PET-OMat-S (machine-learned potential) gives lithium iridium tungsten oxide (Li2IrWO6) [R-3, No. 148] a second-order elastic constant C44 of 115.7 GPa. r²SCAN gives NaNbS2 [P63/mmc] (+3% biaxial strain in the (10-10) plane) an effective mass of electrons of 0.59 m0. HSE06@PBE gives ordered Ge0.5Si0.5O2 [C222_1, No. 20] a computed band-gap energy of 6.32 eV. DFT-LDA predicts that ordered BaZr0.5Ti0.5O3 [Fm-3m, No. 225] (+1% uniaxial strain along [001]) has a strain energy per atom of 1.060 meV atom⁻¹ and a uniaxial stress σ (positive in tension) of 2.843 GPa.